Simulation summary

Task: estimate the SevenNet-l3i5 (machine-learned potential) result for Sc2CrN3 (No. 139) (remark: not the ground state; without LO-TO splitting).
Answer: highest optical phonon frequency at Γ 607 cm⁻¹

Task: estimate the optB88-vdW result for TaCoIr2 (No. 119).
Answer: calculated bandgap energy 0.0 eV

Task: estimate the r²SCAN result for KLiB2O4 (No. 82).
Answer: direction-averaged hole mass m_h (harmonic mean) 2.094 m_0 and max. Γ phonon freq. (computed cell) 986.4 cm⁻¹

Q: What does LDA (VWN) give for 1T-VSe2 (P-3m1)?
A: The magnetic moment is 0.2 μ_B/atom.

Task: estimate the PET-OMat-S (machine-learned potential) result for Ag2CdSnS4 (No. 6).
Answer: min. optical phonon freq. at Γ (imag. as negative) 24.72 cm⁻¹

Q: What does GGA-PBEsol give for Ti3Mo2Ge3C8 (No. 156)?
A: The volume is 12 Å3/atom.

Task: estimate the HISS result for FeRh3Al2 (No. 123) (-3% uniaxial strain parallel to [100]).
Answer: near-Fermi-level density of states (DOS, window half-width ≈ 0.2 eV) 0.159 states/eV per atom, spin polarisation near the Fermi level -30.62 %, maximum spin magnetic moment on a single atom 3.600 Bohr magnetons, total energy per atom referenced to zero strain -3.332 meV/atom and applied uniaxial stress (σ > 0 for tension) -7.098 GPa

Task: estimate the GGA-PBEsol result for Cs2Ge2O3 (R-3m).
Answer: bulk modulus 29 GPa

Q: What does SevenNet-0 (machine-learned potential) give for MgCd4O5 (I4/m)?
A: The modulus of rigidity (Hill average) is 46.83 GPa, the Young's modulus (Voigt–Reuss–Hill average) is 126.0 GPa, the c11 is 186.5 GPa, the c12 is 107.1 GPa, the c13 is 111.4 GPa and the c33 is 193.1 GPa.

Q: What does r²SCAN give for Ta4Zr2C3 (No. 156)?
A: The volume is 15 Å3/atom.

Q: What does SevenNet-0 (machine-learned potential) give for InGa2Al2As5 (No. 119)?
A: The modulus of rigidity (Hill average) is 25.62 GPa, the Young's modulus (Voigt–Reuss–Hill average) is 66.72 GPa, the c11 is 96.17 GPa, the c12 is 29.62 GPa, the c13 is 42.53 GPa and the c33 is 84.72 GPa.

Task: estimate the N12 result for AuSbSe2 (R-3m).
Answer: volume 30 Å3/atom

Q: What does r²SCAN give for HfO2 (P42/nmc) (remark: doubtful: two programs disagree under PBEsol)?
A: The min. optical phonon freq. at Γ (imag. as negative) is 59.72 cm⁻¹.

Q: What does HSEsol+SOC give for SrHOBr (No. 186)?
A: The c13 is 20.42 GPa, the c33 is 63.98 GPa, the c44 is 11.19 GPa, the ν_VRH is 0.316, the isotropic aggregate V_P is 3.888 km/s and the transverse wave speed c_T in a polycrystalline solid is 2.015 km/s.

Task: estimate the revPBE0 result for stannite copper cadmium tin sulfide (No. 121) (at a pressure of 3 GPa).
Answer: calculated minimum direct band gap 1.985 eV
In the lab, Cu2CdSnS4 (I-42m) at ambient pressure shows a band gap of 1.37 eV.

Task: estimate the PBEsol0 result for mercury(II) cyanamide (HgCN2) (No. 166) (at the lattice parameters of CdCN2).
Answer: calculated minimum direct band gap 3.163 eV

Task: estimate the GGA-PBEsol result for Na3Li3TePo2 (No. 44).
Answer: m_e* 0.17 m_0

Task: estimate the HSE result for TaW2MoN4 (No. 38).
Answer: formation enthalpy -0.4 eV per atom

Task: estimate the rSCAN result for VB2 (R-3m) (-1.6% uniaxial strain along [0001]).
Answer: near-Fermi-level density of states (DOS, window half-width ≈ 0.2 eV) 0.179 states/eV per atom

Q: What does PET-MAD-S 1.6 (machine-learned potential) give for YNbS4 (No. 13)?
A: The bulk modulus is 79 GPa.

Q: What does GGA-PBEsol give for Hf2AuCu (No. 123)?
A: The volume is 18 Å3/atom.

Task: estimate the GGA-PBEsol result for Zr8CuRuRh2 (No. 139).
Answer: isotropic aggregate V_P 5.125 km/s, transverse wave speed c_T in a polycrystalline solid 2.595 km/s and elastic Debye temperature θ_D 326.7 K

Q: What does PET-OMAD-S (machine-learned potential) give for In4BiSb2Se (No. 121)?
A: The volume is 35 Å3/atom.

Q: What does PET-OMat-S (machine-learned potential) give for BaPtZn2Si (No. 107)?
A: The modulus of rigidity (Hill average) is 23.79 GPa, the Young's modulus (Voigt–Reuss–Hill average) is 63.90 GPa, the c11 is 99.52 GPa, the c12 is 37.98 GPa, the c13 is 60.29 GPa and the c33 is 98.84 GPa.